## Li2SrSe2 (P-3m1)
TASK results
electron effective mass: 0.61 m_e